Calculations on cubic Ra2EuSbO6 in Fm-3m, cubic with HSE06 hybrid DFT yield a calculated direct gap Eg^dir of 3.43 eV.

With r2SCAN meta-GGA, we obtain for Mg2Ir2Al3 in C2/m a ρλ along the worst axis of 23.2 ×10⁻¹⁶ Ω m².